{"compound": "ScHfFeIr", "space_group": "F-43m", "method": "r²SCAN", "states at Fermi level with spin-orbit coupling [per eV per atom]": 0.30, "cohesive energy with spin-orbit coupling [eV/atom]": 5.88}
{"compound": "YScAu4Al2", "space_group": "R-3m", "method": "r²SCAN", "states at Fermi level with spin-orbit coupling [per eV per atom]": 0.38}
{"compound": "Ca2PtZn3Ge4", "space_group": "P-4m2", "method": "r²SCAN", "states at Fermi level with spin-orbit coupling [per eV per atom]": 0.34}
{"compound": "Tl2AgCu2Br6", "space_group": "C2/m", "method": "r²SCAN+rVV10", "states at Fermi level with spin-orbit coupling [per eV per atom]": 0.29}
{"compound": "Ti5Fe4Ir", "space_group": "P4/mmm", "method": "r²SCAN", "states at Fermi level with spin-orbit coupling [per eV per atom]": 0.55, "cohesive energy with spin-orbit coupling [eV/atom]": 5.19}
{"compound": "KTl2TcI8", "space_group": "P2/m", "method": "r²SCAN+rVV10", "states at Fermi level with spin-orbit coupling [per eV per atom]": 0.59}
{"compound": "LaAg2IrO6", "space_group": "P21/c", "method": "r²SCAN", "states at Fermi level with spin-orbit coupling [per eV per atom]": 0.43}
{"compound": "BaNi2Sn", "space_group": "R-3m", "method": "r²SCAN", "states at Fermi level with spin-orbit coupling [per eV per atom]": 0.76}
{"compound": "Sc8AgTe3", "space_group": "Pm", "method": "r²SCAN", "states at Fermi level with spin-orbit coupling [per eV per atom]": 0.89}
{"compound": "Ca2PtZn6", "space_group": "P-3m1", "method": "r²SCAN", "states at Fermi level with spin-orbit coupling [per eV per atom]": 0.37, "cohesive energy with spin-orbit coupling [eV/atom]": 2.43}
{"compound": "Ba5Pd2Bi", "space_group": "I4/mcm", "method": "r²SCAN", "states at Fermi level with spin-orbit coupling [per eV per atom]": 0.84}
{"compound": "Mg4Au2Zn", "space_group": "R-3m", "method": "r²SCAN", "states at Fermi level with spin-orbit coupling [per eV per atom]": 0.29}
{"compound": "W3Mo9Ge4", "space_group": "Pm", "method": "r²SCAN", "states at Fermi level with spin-orbit coupling [per eV per atom]": 0.46}
{"compound": "ZrIr2Pt", "space_group": "P4/mmm", "method": "r²SCAN", "states at Fermi level with spin-orbit coupling [per eV per atom]": 0.42, "cohesive energy with spin-orbit coupling [eV/atom]": 6.76}
{"compound": "SrIr3Ge2", "space_group": "P6/mmm", "method": "r²SCAN", "states at Fermi level with spin-orbit coupling [per eV per atom]": 0.37}
{"compound": "GeTe3", "space_group": "Pmm2", "method": "r²SCAN+rVV10", "states at Fermi level with spin-orbit coupling [per eV per atom]": 0.35}